Computed values

PBEsol predicts that Cu3AuAg6 in #5 (remark: doubtful: the cell and its end members may not have kept one structure) has an Au2Ag3–Cu2Ag3 mixing energy (Immm endmembers as reference) of 6.024 meV/atom.